compound & case & method & remark & result \\
\hline
Pt-doped ferromagnetic Ni(100) (one Ni site substituted, 1.7 Å below the surface) & - & BEEF-vdW on rescaled rev-vdW-DF2 geometries & the same calculation in rev-vdW-DF2 missed its lab check on pure metals & energy to replace one nickel atom with platinum, using solid platinum and ferromagnetic solid nickel as reservoirs -0.10 eV; energy of segregation from the corresponding site 5.2 Å deep to this site (negative if favorable) 0.03 eV \\
Br_Si in TiSi(210) (Si/Ti-terminated, site depth 5.0 Å) & lattice parameters b < c < a & BEEF-vdW on rescaled rev-vdW-DF2 geometries & the same calculation in rev-vdW-DF2 missed its lab check on pure metals & substitutional formation energy E_f (μ_Br from gaseous HBr minus 1/2 H2, μ_Si from bulk solid Si) 3.40 eV \\
substitutional Sb at the Si site 3.3 Å below the Ni/Si-terminated NiSi(010) surface & axes chosen so that b < a < c & rev-vdW-DF2 & this method missed its lab check on pure metals & reaction energy of Sb-for-Si substitution by SbH3 gas, with 3/2 H2(g) and solid Si as by-products -0.03 eV; energy of segregation from the corresponding site 5.0 Å deep to this site (negative if favorable) -0.09 eV \\
Ir substituting for one Ti atom 1.3 Å beneath the Si-terminated (021) surface of C49-TiSi2 & cell axes ordered a < c < b & BEEF-vdW on rescaled rev-vdW-DF2 geometries & the same calculation in rev-vdW-DF2 missed its lab check on pure metals; the real surface would probably be partly covered by its own adatoms & substitution energy of Ir for Ti relative to bulk Ir and bulk Ti 1.20 eV; energy of segregation from the corresponding site 4.5 Å deep to this site (negative if favorable) -0.93 eV \\
one Sc atom replacing one Al atom 4.0 Å under the Al-terminated (110) face of Al3Ti & - & rev-vdW-DF2 & this method missed its lab check on pure metals & substitution energy of Sc for Al relative to bulk Sc and bulk Al 0.51 eV \\
Hf in place of one Ti atom 2.2 Å below the TiN(100) surface & - & BEEF-vdW on rescaled rev-vdW-DF2 geometries & the same calculation in rev-vdW-DF2 missed its lab check on pure metals & substitution energy of Hf for Ti relative to bulk Hf and bulk Ti 0.45 eV; energy of segregation from the corresponding site 4.2 Å deep to this site (negative if favorable) 0.24 eV \\
substitutional As at the Ti site 5.1 Å below the Si/Ti-terminated Ti5Si3(0001) surface & structural relaxation displaces arsenic from the site & r²SCAN+rVV10 on rescaled rev-vdW-DF2 geometries & the same calculation in rev-vdW-DF2 missed its lab check on pure metals; the slab may have a lower magnetic state & reaction energy of As-for-Ti substitution by AsH3 gas, with 3/2 H2(g) and solid Ti as by-products 1.29 eV \\
one Nb atom filling a single Cu vacancy 1.0 Å beneath the Al-terminated (001) facet of CuAl2 (θ) & - & BEEF-vdW on rescaled rev-vdW-DF2 geometries & the same calculation in rev-vdW-DF2 missed its lab check on pure metals & substitution energy of Nb for Cu relative to bulk Nb and bulk Cu 0.76 eV \\
substitutional Pd on the Ta site in amorphous Ru37Ta37N26 & mean of the per-site values & RPBE on r²SCAN geometries & not checked against measurements; a learned potential made the glass; only 2 sites gave a value & ΔE_sub, reference: bulk Pd, bulk Ta 1.86 eV \\
single Ir impurity on a lattice site in the uppermost plane of the stepped (10-15) surface of Ru & - & BEEF-vdW on rescaled rev-vdW-DF2 geometries & the same calculation in rev-vdW-DF2 missed its lab check on pure metals & substitution energy of Ir for Ru relative to bulk Ir and bulk Ru -0.30 eV; energy of segregation from the corresponding site 3.9 Å deep to this site (negative if favorable) -0.11 eV \\
single Mo_Ru defect in the first atomic layer of Al/Ru-terminated RuAl(110) & - & BEEF-vdW on rescaled rev-vdW-DF2 geometries & the same calculation in rev-vdW-DF2 missed its lab check on pure metals & substitution energy of Mo for Ru relative to bulk Mo and bulk Ru 0.79 eV; energy of segregation from the corresponding site 4.2 Å deep to this site (negative if favorable) -0.32 eV \\
Pd in place of one Ta atom 3.3 Å below the N-terminated ε-TaN(10-11) surface & - & rev-vdW-DF2 & this method missed its lab check on pure metals & substitution energy of Pd for Ta relative to bulk Pd and bulk Ta 3.62 eV \\
substitutional Zn on the W site in amorphous Ru46W28N26 & mean of the per-site values & PBEsol on r²SCAN geometries & not checked against measurements; a learned potential made the glass; only 2 sites gave a value & ΔE_sub, reference: bulk Zn, bulk W 1.23 eV \\
Sb in place of one Co atom 3.8 Å below the Co/Si-terminated CoSi2(110) surface & - & rev-vdW-DF2 & this method missed its lab check on pure metals & formation energy of substitutional Sb on the Co site relative to SbH3(g) − 3/2 H2(g) and ferromagnetic Co(s) 2.41 eV \\
zirconium replacing one host atom in the outermost plane of the copper (111) surface & - & rev-vdW-DF2 & this method missed its lab check on pure metals & substitution energy of Zr for Cu relative to bulk Zr and bulk Cu 0.23 eV; energy of segregation from the corresponding site 4.1 Å deep to this site (negative if favorable) -0.24 eV \\
single Sc-for-Ta substitution 0.8 Å under the terminating Si plane of TaSi2(10-12) & - & RPBE on rescaled rev-vdW-DF2 geometries & the same calculation in rev-vdW-DF2 missed its lab check on pure metals & substitution energy of Sc for Ta relative to bulk Sc and bulk Ta -0.24 eV; energy of segregation from the corresponding site 4.2 Å deep to this site (negative if favorable) -0.76 eV \\
Y on Ta's site in amorphous Ta50Si20N30 & mean over sites & RPBE on r²SCAN geometries & not checked against measurements; a learned potential made the glass & ΔE_sub, reference: bulk Y, bulk Ta -0.19 eV \\
substitutional Sb on the W site in amorphous Ta40W35Si25 & mean of the per-site values & r2SCAN & not checked against measurements; a learned potential made the glass; only 2 sites gave a value & ΔE_sub, reference: bulk Sb, bulk W 1.55 eV \\
substitutional Pt on the W site in amorphous Ru46W28N26 & mean of the per-site values & PBEsol on r²SCAN geometries & not checked against measurements; a learned potential made the glass; only 2 sites gave a value & ΔE_sub, reference: bulk Pt, bulk W 1.41 eV \\
substitutional Si on the Ti site in amorphous Ru50Ti50 & mean of the per-site values & PBEsol on r²SCAN geometries & not checked against measurements; a learned potential made the glass; only 1 site gave a value & ΔE_sub, reference: bulk Si, bulk Ti -0.67 eV \\
Nb_Ni in the outermost plane of δ-Ni2Si(100) (Ni termination) & axes chosen so that b < a < c & r²SCAN+rVV10 on rescaled rev-vdW-DF2 geometries & the same calculation in rev-vdW-DF2 missed its lab check on pure metals; the clean slab may be magnetic & energy to replace one nickel atom with niobium, using solid niobium and ferromagnetic solid nickel as reservoirs 0.99 eV \\
substitutional Hf on the Ru site in amorphous Ru80P20 & mean of the per-site values & RPBE on r²SCAN geometries & not checked against measurements; a learned potential made the glass & ΔE_sub, reference: bulk Hf, bulk Ru -1.56 eV \\
substitutional Nb at the Mo site 1.7 Å below the Si-terminated (10-11) surface of hexagonal MoSi2 & - & r²SCAN+rVV10 on rescaled rev-vdW-DF2 geometries & the same calculation in rev-vdW-DF2 missed its lab check on pure metals & substitution energy of Nb for Mo relative to bulk Nb and bulk Mo -0.37 eV; energy of segregation from the corresponding site 4.6 Å deep to this site (negative if favorable) -0.20 eV \\
substitutional La on the Ni site in amorphous Ni50Zr50 & mean of the per-site values & PBEsol on r²SCAN geometries & not checked against measurements; a learned potential made the glass; only 2 sites gave a value & ΔE_sub, reference: bulk La, bulk Ni 2.45 eV \\
Ir in place of one Rh atom 3.3 Å below the Si-terminated MnP-type RhSi(011) surface & axes b < a < c & BEEF-vdW on rescaled rev-vdW-DF2 geometries & the same calculation in rev-vdW-DF2 missed its lab check on pure metals & substitution energy of Ir for Rh relative to bulk Ir and bulk Rh 0.22 eV \\
single Rh-for-Al substitution in the surface plane of CoAl(110) with mixed Al/Co termination & - & rev-vdW-DF2 & this method missed its lab check on pure metals & substitution energy of Rh for Al relative to bulk Rh and bulk Al 1.71 eV; energy of segregation from the corresponding site 4.1 Å deep to this site (negative if favorable) -0.46 eV \\
Si on W's site in amorphous W39Si23N38 & mean over sites & PBEsol on r²SCAN geometries & not checked against measurements; a learned potential made the glass & ΔE_sub, reference: bulk Si, bulk W 0.14 eV \\
substitutional Ag on the Ta site in amorphous Ta39Al14N47 & mean of the per-site values & PBEsol on r²SCAN geometries & not checked against measurements; a learned potential made the glass & ΔE_sub, reference: bulk Ag, bulk Ta 2.86 eV \\
H in place of one Sc atom 2.6 Å below the Sc-terminated ScSi(010) surface & axes c < a < b, H sits at the side of the vacancy, whose formation is included & rev-vdW-DF2 & this method missed its lab check on pure metals; run without spin, though it may be magnetic & defect formation energy of substitutional H at Sc site, referenced to gaseous ½ H2 and elemental solid Sc 2.98 eV; energy of segregation from the corresponding site 4.8 Å deep to this site (negative if favorable) -0.11 eV \\
In in place of one Ni atom 1.4 Å below the Al-terminated NiAl(100) surface & In relaxes off the site & rev-vdW-DF2 & this method missed its lab check on pure metals; the clean slab may be magnetic; metastable, as the impurity lies over 1 eV lower away from the site & formation energy of substitutional In on the Ni site relative to InH3(g) − 3/2 H2(g) and ferromagnetic Ni(s) 0.25 eV \\
one Sc atom replacing one Si atom 1.9 Å under the Si-terminated (10-12) face of NbSi2 & - & BEEF-vdW on rescaled rev-vdW-DF2 geometries & the same calculation in rev-vdW-DF2 missed its lab check on pure metals & substitution energy of Sc for Si relative to bulk Sc and bulk Si 1.50 eV; energy of segregation from the corresponding site 4.1 Å deep to this site (negative if favorable) 0.21 eV \\
substitutional Ir impurity at a lattice site 4.3 Å beneath the (111) surface of Rh & - & rev-vdW-DF2 & this method missed its lab check on pure metals & substitution energy of Ir for Rh relative to bulk Ir and bulk Rh -0.08 eV \\